1. TaCr2C2 (space group Cmcm, No. 63): r²SCAN ρ 9.40 g/cm³, cohesive energy of the solid 6.11 eV per atom, DOS at E_F 0.614 per eV per atom
2. K2CoMn2S4 (space group C222, No. 21): r²SCAN calculated bandgap 0.88 eV
3. Mn2O3 (space group C2/c, No. 15): r²SCAN ρ 5.14 g/cm³, cohesive energy of the solid 5.04 eV per atom; vs measured: Mn2O3 (bixbyite, Tl2O3 type, Ia-3): density = 5.032 g/cm³ (298 K, X-ray density); Mn2O3 (phase not stated): cohesive energy = 2267.9 kJ/mol (298 K)
4. SrTh2O4(O2) (space group P63/mmc, No. 194): r²SCAN formation energy -3.40 eV per atom
5. Cs2Hg(SeO3)2 (space group R-3m): r²SCAN volume per atom 19.2 Å3/atom
6. SbSeOF7 (space group P21/m, No. 11): r2SCAN+D4 net magnetization 0.00 Bohr magnetons per atom
7. Y2FeTe4 (space group R-3m, No. 166): r²SCAN volume per atom 31.9 Å3/atom
8. Tl2Hg3Se4 (space group C2/c, No. 15): mBJ calculated mBJ band gap indirectness (E_dir − E_g) 0.14 eV
9. CoTiO3 (space group R3c, No. 161): r²SCAN net magnetization 0.00 Bohr magnetons per atom
10. Ba2YbCu4O8 (space group Cmmm, No. 65): r²SCAN net magnetization 0.00 Bohr magnetons per atom
11. CsNb2Cl7 (space group Fdd2, No. 43): r2SCAN+rVV10 ρ 3.61 g/cm³, energy above the convex hull of competing phases 83 meV atom⁻¹, cohesive energy of the solid 4.10 eV per atom
12. Na5La6O6Br13 (space group P2, No. 3), without spin polarization: r²SCAN ρ 4.61 g/cm³, cohesive energy of the solid 4.66 eV per atom
13. MnTcF6 (space group P2/c, No. 13): r²SCAN net magnetization 0.00 Bohr magnetons per atom
14. Ca4LaC2 (space group I4/mmm): r²SCAN volume per atom 31.5 Å3/atom
15. KPt4P (space group P-1), no spin: r²SCAN calculated bandgap 0.00 eV
16. Sc2CoNi3Sn2 (space group Pn-3m, No. 224): GGA-PBEsol formation energy -0.55 eV per atom